Simulation summary

## Ni17Rh2O20 [P-1]
r2SCAN+U results
maximum on-site magnetic moment: 1.67 μ_B
volume magnetization μ0M: 0.06 T
energy by which FM order is favored over the best competing order: -89.5 meV per magnetic atom

## LiCoV4O8 [F-43m]
r2SCAN meta-GGA results
maximum on-site magnetic moment: 2.36 μ_B
volume magnetization μ0M: 0.33 T
abs((N_↑ − N_↓)/(N_↑ + N_↓)) at EF: 100 %
energy by which FM order is favored over the best competing order: -57 meV per magnetic atom